Computed values

HSE06 on r2SCAN+rVV10 geometries gives Zn/Ta co-substituted wurtzite AlN with cation-site fractions of 16.7% Zn and 8.33% Ta (cell relaxed to zero stress, single Al₃₆Zn₈Ta₄N₄₈ SQS, all units switched together via the layered hexagonal phase) a calculated electronic band gap (at the transition state) of 1.79 eV.
HSE06 on r2SCAN+rVV10 geometries predicts that Hf₀.₅Zr₀.₅O₂ in the polar orthorhombic Pca2_1 structure with Gd replacing 6.25% and Ce replacing 3.12% of the cations, charge-balanced by vacancies on 1.56% of the O sites (fully relaxed, single Zr₁₅Hf₁₄Gd₂CeO₆₃ SQS) (remark: not checked against measurements; 4f levels left out) has a calculated electronic band gap (counting any defect levels) of 3.58 eV.
HSE06 on r2SCAN+rVV10 geometries predicts that Pca2₁ HfO₂ with 6.25% Si on the cation sites (zero stress, one Hf₃₀Si₂O₆₄ SQS supercell, coherent switching, oxygen moving across the cation planes, Pbcm pathway) has a calculated electronic band gap (at the transition state) of 5.71 eV.
HSE06 on r2SCAN+rVV10 geometries predicts that wurtzite GaN with Sc on 33.3% of the cation sites, with the dopants filling adjacent basal planes in turn (stress-free, Ga32Sc16N48 cell) (remark: this method missed its lab check) has a calculated electronic band gap (counting any defect levels) of 3.61 eV.
HSE06 on r2SCAN+rVV10 geometries gives the polar Pca2₁ phase of ZrO₂ with 3.12 cat.% Mg and compensating vacancies on 1.56% of O sites ((111) film, ε_xx = ε_yy = -3%, single SQS cell (Zr₃₁MgO₆₃), lowest unconstrained switching pathway found, 32 f.u. switched) a calculated electronic band gap (at the transition state) of 5.22 eV.
HSE06 on r2SCAN+rVV10 geometries gives the 180° domain wall on (31-40) in wurtzite BeO (an IDB* with a kink every 3½ cells, whose step moves those kinks, at +2% biaxial strain across the polar axis) (remark: not checked against measurements; small changes of the gap are unreliable) a calculated electronic band gap (of a single domain, on the supercell's k-mesh) of 9.21 eV, a calculated electronic band gap (with the walls, on the supercell's k-mesh) of 9.12 eV, an E_VBM − E_VBM(single domain) of 0.06 eV and a CBM relative to the single-domain CBM of -0.03 eV.
HSE06 on r2SCAN+rVV10 geometries predicts that Mg/O co-substituted B1-Al₀.₆₇Sc₀.₃₃N (Mg on 8.33% of cation sites, O on 8.33% of anion sites) (fully relaxed, single Al₂₈Sc₁₆Mg₄N₄₄O₄ SQS) (remark: this method missed its lab check) has a calculated electronic band gap (counting any defect levels) of 2.70 eV.
LDA predicts that the tetragonal (P42/nmc) phase of Hf₀.₅Zr₀.₅O₂ doped with Sb on 18.8% of cation sites, with 4.69% of the O sites vacant for charge compensation (fully relaxed, single Hf₁₃Zr₁₃Sb₆O₆₁ SQS) (remark: not checked against measurements; the tetragonal cell is distorted, and is tetragonal only on average) has a calculated electronic band gap (counting any defect levels) of 2.55 eV.
r2SCAN+rVV10 predicts that a 5-layer stack of MoS2 in AbA CaC AbA BcB CbC stacking (stacking notation starts at the bottom, capitals mark anions) (remark: not checked against measurements) has a calculated electronic band gap of 1.06 eV.
HSE06 on r2SCAN+rVV10 geometries gives Pca2₁ HfO₂ with 6.25% Sn on the cation sites ((111) growth plane, 0% biaxial strain, disorder represented by a single quasi-random Hf₃₀Sn₂O₆₄ supercell) (remark: not checked against measurements) a calculated electronic band gap (counting any defect levels) of 5.58 eV.
HSE06 gives the tetragonal (P42/nmc) phase of ZrO₂ doped with Pr on 6.25% of cation sites, with 1.56% of the O sites vacant for charge compensation (fully relaxed, single Zr₃₀Pr₂O₆₃ SQS) (remark: not checked against measurements; 4f levels left out) a calculated electronic band gap (counting any defect levels) of 5.61 eV.
r2SCAN predicts that layered hexagonal (held flat) ZnO with Be on 41.7% of the cation sites (stress-free, one quasi-random Zn28Be20O48 cell) (remark: the same calculation in HSE06 missed its lab check) has a calculated electronic band gap (counting any defect levels) of 2.57 eV.
HSE06 on r2SCAN+rVV10 geometries gives polar orthorhombic (Pca21) Hf0.5Zr0.5O2 with Si on 6.25% of the cation sites ((111) film at 0% biaxial strain, one quasi-random Hf15Zr15Si2O64 cell, uniform polarization reversal with the polar and spacer layers swapping roles) (remark: another path to the same state is lower) a calculated electronic band gap (at the transition state) of 6.12 eV.
HSE06 on r2SCAN+rVV10 geometries predicts that zincblende AlN with 8.33% of the cations replaced by Ca and 8.33% of the anions by O (fully relaxed, single Al₄₄Ca₄N₄₄O₄ SQS) (remark: this method missed its lab check) has a calculated electronic band gap (counting any defect levels) of 4.03 eV.
HSE06 on r2SCAN+rVV10 geometries predicts that Mg/Si co-substituted wurtzite AlN with cation-site fractions of 8.33% Mg and 8.33% Si ((0001) growth plane, +1% biaxial strain, disorder represented by a single quasi-random Al₄₀Mg₄Si₄N₄₈ supercell) (remark: this method missed its lab check) has a calculated electronic band gap (counting any defect levels) of 4.79 eV.
r2SCAN predicts that wurtzite Al0.75Sc0.25N with Zr on 6.25% of the cation sites and compensating vacancies on 2.08% of the cation sites ((0001) film at 0% biaxial strain, one quasi-random Al32Sc12Zr3N48 cell) (remark: the same calculation in HSE06 missed its lab check) has a calculated electronic band gap (counting any defect levels) of 2.79 eV.
HSE06 on r2SCAN+rVV10 geometries gives HfO₂ doped with 12.5% Mo (cation-site basis) in the polar orthorhombic Pca2_1 phase, with 6.25% cation vacancies (cation-site basis) as charge compensation (σ = 0, one Hf₂₆Mo₄O₆₄ SQS supercell, coherent polarization reversal with polar/spacer layer exchange) a calculated electronic band gap (at the transition state) of 3.63 eV.
HSE06 on r2SCAN+rVV10 geometries predicts that wurtzite GaN with Zn on 12.5% of the cation sites and Si on 12.5% of the cation sites (stress-free, one quasi-random Ga36Zn6Si6N48 cell, lowest unconstrained path found for polarization reversal in 48 formula units) has a calculated electronic band gap (at the transition state) of 2.62 eV.
HSE06 on r2SCAN+rVV10 geometries gives anatase TiO2 with 1 Y for Ti and 1 Cl for O in 8 formula units (lowest arrangement found, stress-free, space group Cm) (remark: not checked against measurements; functionals give different space groups) a calculated electronic band gap of 3.87 eV.
r2SCAN+rVV10 predicts that monoclinic (P21/c) Hf0.5Zr0.5O2 with Ba on 9.38% of the cation sites and compensating vacancies on 4.69% of the O sites (stress-free, one quasi-random Zr15Hf14Ba3O61 cell) (remark: not checked against measurements) has a calculated electronic band gap (counting any defect levels) of 4.11 eV.
PBEsol gives Zn/Ti co-substituted wurtzite AlN with cation-site fractions of 8.33% Zn and 8.33% Ti ((0001) growth plane, -1% biaxial strain, disorder represented by a single quasi-random Al₄₀Zn₄Ti₄N₄₈ supercell) (remark: the same calculation in HSE06 missed its lab check) a calculated electronic band gap (counting any defect levels) of 1.80 eV.
HSE06 on r2SCAN+rVV10 geometries gives Nd-substituted wurtzite GaN (4.17% cation-site substitution) (stress-free, one Ga₄₆Nd₂N₄₈ SQS, most favourable unconstrained ferroelectric reversal path identified in a cell of 48 f.u.) (remark: 4f levels left out) a calculated electronic band gap (at the transition state) of 2.98 eV.
HSE06 on r2SCAN+rVV10 geometries predicts that wurtzite AlN with Ca on 16.7% of the cation sites and Si on 16.7% of the cation sites (stress-free, one quasi-random Al32Ca8Si8N48 cell) (remark: this method missed its lab check) has a calculated electronic band gap (counting any defect levels) of 3.68 eV.
r2SCAN predicts that a zb-GaN supercell with Be substituted at 6.25% of the cation positions and 2.08% of the N positions emptied to compensate (fully relaxed, single Ga₄₅Be₃N₄₇ SQS) (remark: the same calculation in HSE06 missed its lab check) has a calculated electronic band gap (counting any defect levels) of 1.55 eV.